formula; symmetry; system; theory; remark; result
intermetallic CoNi2Fe; I-4m2; -; PBEsol; -; volume 10.6 Å³/atom
tantalum chromium nitride (TaCrN2); P4/mmm; -; PBEsol; -; ΔH_f -0.88 eV atom⁻¹
lead tin oxide (PbSn3O4); -; atomically thin sheet; rVV10; doubtful; E_vac − E_VBM 5.38 eV
Cd4Mg2S3Se3; P-3m1; -; MACE-MPA-0 (machine-learned potential); -; lowest zone-center optical phonon frequency (negative if imaginary) 33.60 cm⁻¹
Cd6S2SeTe3; Cm; (001) biaxial strain, ε_∥ = +2%, ε_⊥ = 0; HSE06@PBE; -; calculated energy gap 1.28 eV
ordered Sn0.5Ge0.5Bi2Te4; C2/m; (001) biaxial strain, ε_∥ = -2.25%, ε_⊥ = 0; r2SCAN+rVV10; -; DOS near E_F (about ±0.4 eV) 0.417 states/eV per atom
VSi5C6; P-4m2; -; PET-OMAD-S (machine-learned potential); -; ΔH_f -0.14 eV atom⁻¹
ordered Si0.5Ge0.5; Pmm2; -; SevenNet-0 (machine-learned potential); -; volume 21.8 Å³/atom